Crystal & Symmetry & Case & Method & Remark & ⁶⁹Ga isotropic hyperfine coupling [MHz] & b(⁶⁹Ga) (axial hf term, A∥ = a + 2b) [MHz] \\
\hline
wurtzite GaN & P63mc & Mn on Ga's site next to O on N's site, charge +1, spin 2, about Cs symmetry, nucleus: Ga with 4 N at 1.94 to 1.98 Å, 3.24 Å from the atom with the most spin & DD-PBE0 on HSE06 geometries & the isotropic part lacks core polarization & 15.6 & 0.94 \\
monoclinic Ga₂O₃ & - & pair made of a Li-on-Ga substitution and a N-on-O substitution, charge 0, spin 1/2, on the O site with 3 Ga at a mean 1.91 Å and the Ga site with 6 O at a mean 2.00 Å, about C1 symmetry, nucleus: Ga with 5 O at 1.94 to 2.03 Å and 1 N at 2.11 Å, 2.11 Å from the atom with the most spin & r²SCAN on HSE06 geometries & the isotropic part lacks core polarization; in a test radical the isotropic part was over 25% off the all-electron value & -63.1 & 1.04 \\